Simulation summary

Nb5 Ti2(110) surface [C2/m, No. 12], 9.0 Å thick film by PET-OMAD-S (machine-learned potential) -> surface energy 2.12 J/m2
Au1 Ca3(010) surface [Pnma, No. 62], 14.6 Å thick film by r2SCAN -> surface energy 0.53 J/m2